Calculated properties

With DFT (LDA), we obtain for monoclinic Cd₄STeSe₂ (space group Pm, no. 6) a bulk modulus of 57 GPa.

With Stillinger-Weber (force field), we obtain for Zn3S2Te (space group R3) a bulk modulus of 92 GPa.

Calculations on monoclinic SnGe₂O₆ (space group C2, no. 5) with SevenNet-l3i5 (machine-learned potential) yield a bulk modulus of 30 GPa.

Calculations on orthorhombic Co₃NiPtCu₃Al₈ (space group Pmm2, no. 25) with MACE-MPA-0 (machine-learned potential) yield a bulk modulus of 165 GPa.

Calculations on monoclinic Hf₂CoPt₃Si₄ (space group Cm, no. 8) with PET-OMat-S (machine-learned potential) yield a bulk modulus of 181 GPa.

Calculations on defect chalcopyrite ZnIn₂Se₄ with PET-OMat-S+D3(BJ) (machine-learned potential) yield a bulk modulus of 34 GPa.

Calculations on tetragonal RuRhAl₂ (space group P4/mmm, no. 123) with DFT-PBE yield a bulk modulus of 199 GPa.

Calculations on trigonal CsK₂ScV₂O₈ (space group P3̄m1, no. 164) with CHGNet 0.3.0 (machine-learned potential) yield a bulk modulus of 44 GPa.

With PET-OMAD-S (machine-learned potential), we obtain for cubic Li₄AlGa₃C₄ (space group P4̄3m, no. 215) a bulk modulus of 130 GPa.

Calculations on monoclinic Ni₃In₂Bi₂ (space group C2/m, no. 12) with MACE-MPA-0 (machine-learned potential) yield a bulk modulus of 62 GPa.

Calculations on trigonal ordered In₀.₅Ga₀.₅Se (space group P3̄m1, no. 164) with DFT (LDA) yield a bulk modulus of 30 GPa.

Calculations on ZnSnO3 (space group C2/m) with DFT-PBEsol yield a bulk modulus of 59 GPa.

Calculations on monoclinic BiSb₃Se₂Te₄ (space group Cm, no. 8) with PET-OMAD-S (machine-learned potential) yield a bulk modulus of 31 GPa.

With DFT-PBE, we obtain for tetragonal NaLiPtH₄ (space group I4̄m2, no. 119) a bulk modulus of 27 GPa.

With Stillinger-Weber (force field), we obtain for HgCdTe2 (space group P-4m2) a bulk modulus of 42 GPa.

With DFT-PBE, we obtain for monoclinic In₂ScAlN₄ (space group P2/m, no. 10) a bulk modulus of 186 GPa.